DFT results

Compound  Case  Functional  Remark  E_form, charge state +1 [eV]
substitutional Cl on the O site in amorphous In-Zn-O (In:Zn = 1:1)  Fermi level at the conduction band edge, reference states ½Cl2 and ½O2, oxygen site with original nearest neighbors Zn (1.93 Å) and In (2.11, 2.13, 2.62 Å)  HSE06 (relaxed in HSE06)  a learned potential made the glass; not checked against measurements; one site in one model; includes a lasting rearrangement of the glass  0.67